{"compound": "saddle point for the gas-phase AlH(CH3)2 + Si2Cl6 → Al(SiCl3)(CH3)2 + SiHCl3 silylation reaction", "system": "on the S = 0 spin surface", "method": "ωB97X-D3(BJ)", "Si-H distance (forming bond) [Å]": 1.53, "Si-H Mayer bond order (forming bond)": 0.66}
{"compound": "amorphous SiOₓ (x = 1.5) containing one interstitial Na atom", "system": "charge q = +1, average of all cells", "method": "PBEsol on r²SCAN geometries", "remark": "not checked against measurements; the glass is a bond-switching model", "barrier to migrate 10 Å from its lowest site [eV]": 0.43}
{"compound": "β-ZrF4(-111) surface", "system": "reaction Zr* + F* + Sn(acac)2(g) → Zr(acac)* + SnF(acac)(g) at a top Zr atom (originally bonded to 6 F), 1.80 nm² surface cell", "method": "RPBE//r²SCAN+rVV10", "remark": "not checked against measurements", "reaction energy of the ligand's uptake [eV]": -0.30}
{"compound": "bare Ge(100), with buckled dimers (p(2×2))", "system": "recoil ejection of Ge from the surface, kick 25° from the outward normal at a random open azimuth to the Ge atom, which has 3 Ge-Ge bonds to the surface and is outermost, 1.28 nm² cell at 0 K, one trajectory after a recoil of 6.147 eV", "method": "r²SCAN molecular dynamics", "greatest force pulling the Ge back [eV/Å]": 3.02, "rise of the Ge at the greatest force [Å]": 0.99, "angle of its flight from the normal (as the Ge comes clear) [degrees]": 57, "kinetic energy of its lateral motion (as the Ge comes clear) [eV]": 0.42, "kinetic energy of the slab (as the Ge comes clear) [eV]": 0.19, "largest displacement in the slab (as the Ge comes clear) [Å]": 0.79}
{"compound": "CaF2", "space_group": "Fm-3m", "system": "O on F's site, charge -1, atom: Ca with 1 O at 2.22 Å and 7 F at 2.38 to 2.49 Å, 2.2 Å from the defect", "method": "HSE06 ΔSCF on r²SCAN geometries", "remark": "such values missed their lab check, which had only other elements", "core-level Ca 2p binding-energy shift (relative to the perfect crystal) [eV]": -1.54}
{"compound": "dysprosium-doped wurtzite AlN (33.3% of cation sites)", "system": "zero external stress, random alloy modelled by one Al32Dy16N48 SQS", "method": "r²SCAN+rVV10", "volume per cation site [Å³]": 25.09, "c/a ratio": 1.554, "mean internal parameter u": 0.3910}
{"compound": "polar orthorhombic (Pca21) Hf0.5Zr0.5O2 with Sc on 6.25% of the cation sites and compensating vacancies on 1.56% of the O sites", "system": "(001) film at -2% biaxial strain, one quasi-random Hf15Zr15Sc2O63 cell, uniform polarization reversal with the polar and spacer layers swapping roles", "method": "r²SCAN", "remark": "the same calculation in r2SCAN+rVV10 missed its lab check; real films switch at far lower fields", "intrinsic coercive field from the path's steepest slope (forward) [MV/cm]": 11.8, "intrinsic coercive field from the path's steepest slope (backward) [MV/cm]": 11.0}
{"compound": "gas-phase reaction Al(NHMe)3 → AlH(NHMe)2 + HN=CH2", "method": "r²SCAN-D4//PBE0-D3(BJ)", "remark": "not checked against measurements", "reaction enthalpy at 298 K [kJ/mol]": 184.7}
{"compound": "a-InGaO (In:Ga = 1:5)", "system": "Ga atom (bonded to 5 O; 3.23 Å from the defect) at an O vacancy holding two H (charge +2; as one H on metal and a hydroxyl; the missing O was bonded to 1 In and 3 Ga; nearest metals Ga at 1.9 Å, Ga at 2.2 Å, Ga at 2.3 Å, In at 2.5 Å and Ga at 3.6 Å)", "method": "r²SCAN", "remark": "not checked against measurements; a learned potential made the glass; without the cell's charged background, about 0.2 eV higher per unit of positive charge; with the core hole its sign may differ", "initial-state Ga 1s binding-energy shift (relative to its element's mean in the defect-free film) [eV]": -0.33, "initial-state Ga 1s binding-energy shift (relative to the same atom without the defect) [eV]": 0.10}
{"compound": "a-GaZnO (Ga:Zn = 1:5)", "system": "H atom (neighbours Zn at 1.77 Å (which has 4 O), Zn at 1.83 Å (3 O); nearest O at 2.49 and 2.50 Å) with the most spin in its sphere at interstitial H (charge 0; as H on metal; nearest metals Zn at 1.8 Å, Zn at 1.8 Å, Zn at 2.6 Å, Zn at 2.7 Å and Zn at 3.1 Å)", "method": "r²SCAN", "remark": "a learned potential made the glass; the structure isn't a minimum in HSE06; this form is never the stable one in HSE06", "isotropic ¹H hyperfine coupling [MHz]": 628, "principal ¹H hyperfine value (smallest in size) [MHz]": 626, "principal ¹H hyperfine value (middle in size) [MHz]": 628, "principal ¹H hyperfine value (largest in size) [MHz]": 630}
{"compound": "HfO2:Y (Pca2₁, 6.25% cation-site substitution, 1.56% of O sites vacant for charge balance)", "system": "film orientation (111), biaxial strain -1%, alloy model: one Hf30Y2O63 SQS, domain state: single, tensor axes: 1 = long axis, 3 = P direction from the fluorite reference", "method": "r²SCAN", "remark": "not checked against measurements", "piezoelectric constant e33 [C/m²]": -1.24, "piezoelectric constant e31 [C/m²]": -1.29, "piezoelectric constant e32 [C/m²]": -1.35, "piezoelectric constant e15 [C/m²]": -0.18, "piezoelectric constant e24 [C/m²]": 0.63}
{"compound": "amorphous In-Zn oxide (In:Zn = 5:1)", "system": "In atom (bonded to 6 O; 3.89 Å from the defect) at an O vacancy holding two H (charge 0; as two H on metals; the missing O was bonded to 4 In and 1 Zn; nearest metals Zn at 1.7 Å, In at 2.4 Å, In at 2.6 Å, In at 2.7 Å and In at 2.7 Å)", "method": "HSE06 on r²SCAN geometries", "remark": "such values missed their lab check, which had only other elements; a learned potential made the glass", "quadrupole coupling C_Q of ¹¹⁵In [MHz]": 216}